Computed values

r²SCAN on HSE06 geometries predicts that an osmium substitutional on zirconium in monoclinic zirconium(IV) oxide [P2_1/c] (charge +3, spin 1/2, about C1 symmetry, nucleus: Zr with 7 O at 2.04 to 2.30 Å, 3.48 Å from the atom with the most spin) (remark: hardly checked against measurements for such a metal; the isotropic part lacks core polarization; in a test radical the isotropic part was over 25% off the all-electron value) has an axial hyperfine parameter b of ⁹¹Zr (defined by A∥ = a + 2b) of -2.20 MHz.